{"formula": "KVSe2", "sg": "P63/mmc", "case": "(11-20) facet, 3.5 Å slab", "xc": "optPBE-vdW", "remark": "doubtful: the cells may differ in a second way, such as a distortion that only some of them made, so their differences needn't come from the stated change", "work function Φ [eV]": 3.63}
{"formula": "IrPdSi2", "sg": "P21/m", "case": "(010) facet, 7.0 Å slab", "xc": "mBEEF", "work function Φ [eV]": 4.97}
{"formula": "La2NiAgZn", "sg": "P21/m", "case": "(001) facet, 20.7 Å slab", "xc": "PBEsol", "work function Φ [eV]": 3.04}
{"formula": "Ag2Al", "sg": "C2/c", "case": "(001) surface, 11.5 Å film", "xc": "HSE06", "work function Φ [eV]": 4.63}
{"formula": "Nb3In", "sg": "P4/mmm", "case": "(110) facet, 9.6 Å slab", "xc": "LDA", "work function Φ [eV]": 4.58}
{"formula": "TiMo8", "sg": "C2/m", "case": "(010) facet, 6.6 Å slab", "xc": "HSE06", "work function Φ [eV]": 4.73}
{"formula": "IrRh3", "case": "slab model of the (111) surface, roughly 11 Å in thickness, outermost Ir sites occupied by Pt", "xc": "PBEsol", "work function Φ [eV]": 5.39}
{"formula": "Ta4AlSi", "sg": "I422", "case": "(100) surface, 9.3 Å film", "xc": "LDA", "work function Φ [eV]": 3.75}
{"formula": "Ba4Mg5Y", "sg": "P4/mmm", "case": "(110) facet, 5.8 Å slab", "xc": "PBEsol", "work function Φ [eV]": 2.58}
{"formula": "MgAl2B6", "case": "slab model of the (10-10) surface, ~14 Å thick ({11-20} of the parent hexagonal lattice), outermost Al replaced by Ga", "xc": "SG4", "work function Φ [eV]": 4.74}
{"formula": "NiSeS", "sg": "R-3m", "case": "2D form, 2L", "xc": "r2SCAN+rVV10", "work function Φ [eV]": 5.16}
{"formula": "Nb6Cu7", "sg": "R-3m", "case": "(10-11) facet, 12.6 Å slab", "xc": "HSE06", "work function Φ [eV]": 3.84}
{"formula": "GaSnBi", "sg": "I4mm", "case": "(110) facet, 12.2 Å slab", "xc": "r²SCAN", "work function Φ [eV]": 4.07}
{"formula": "Mg2NiAg", "sg": "Fm-3m", "case": "(110) facet, 8.9 Å slab", "xc": "PBEsol", "work function Φ [eV]": 3.99}
{"formula": "Sc4Ir3", "sg": "R-3m", "case": "(0001) surface, 21.9 Å film", "xc": "rev-vdW-DF2", "work function Φ [eV]": 2.99}
{"formula": "Ru2CoCuAl4", "sg": "P4mm", "case": "(110) surface, 8.4 Å film", "xc": "PBEsol", "work function Φ [eV]": 4.82}
{"formula": "Mn2Ga2Si", "sg": "P-3m1", "case": "(0001) surface, 10.0 Å film", "xc": "PBEsol", "work function Φ [eV]": 4.50}
{"formula": "YSc4Pd5", "sg": "P4/mmm", "case": "(101) facet, 6.5 Å slab", "xc": "HSE06", "work function Φ [eV]": 3.69}
{"formula": "Ni2Cu7", "sg": "P-31m", "case": "(10-10) facet, 7.5 Å slab", "xc": "LDA", "work function Φ [eV]": 4.71}
{"formula": "Mg4NiAu2", "sg": "R-3m", "case": "(10-10) facet, 3.9 Å slab", "xc": "HSE06", "work function Φ [eV]": 3.56}
{"formula": "Sc3TaNb2C6", "sg": "C2/m", "case": "(010) facet, 14.3 Å slab", "xc": "rev-vdW-DF2", "work function Φ [eV]": 3.99}
{"formula": "NbPt6Ni2", "sg": "C2/m", "case": "(100) facet, 11.0 Å slab", "xc": "HSE12s", "work function Φ [eV]": 5.04}
{"formula": "HgSb2", "sg": "I41/amd", "case": "(110) surface, 10.3 Å film", "xc": "rMS-RPBEl", "work function Φ [eV]": 4.28}
{"formula": "CaHgSn", "case": "slab model of the (10-10) surface, roughly 8 Å in thickness, outermost Hg sites occupied by Cd", "xc": "PBEsol", "work function Φ [eV]": 4.10}
{"formula": "SrPdIn", "sg": "P-62m", "case": "(10-10) facet, 19.6 Å slab", "xc": "HISS", "work function Φ [eV]": 2.54}
{"formula": "BaMgPdAl", "sg": "R3m", "case": "(11-20) facet, 4.5 Å slab", "xc": "HSE12s", "work function Φ [eV]": 3.07}
{"formula": "Nb2RhS6", "sg": "C2/m", "case": "2D form, 2L", "xc": "WC", "work function Φ [eV]": 6.02}
{"formula": "LuFe4Ge2", "case": "slab model of the (100) surface, roughly 10 Å in thickness, outermost Ge sites occupied by Sn", "xc": "HSE06", "remark": "doubtful", "work function Φ [eV]": 4.60}
{"formula": "CsRbAuP", "sg": "Ama2", "case": "(010) facet, 15.2 Å slab", "xc": "r²SCAN", "work function Φ [eV]": 1.98}
{"formula": "Ti3Nb2", "sg": "I4/mmm", "case": "(001) facet, 14.5 Å slab", "xc": "rev-vdW-DF2", "work function Φ [eV]": 3.60}
{"formula": "Ti4Ag3", "sg": "I4/mmm", "case": "(110) facet, 6.1 Å slab", "xc": "PBEsol", "work function Φ [eV]": 4.03}
{"formula": "CaY3", "case": "slab model of the (0001) surface, t_film ≈ 11 Å, surface ∥ parent {0001}_hex, La replacing the outermost Ca", "xc": "HSE06", "remark": "doubtful: this k-mesh is coarse for a metal", "work function Φ [eV]": 3.42}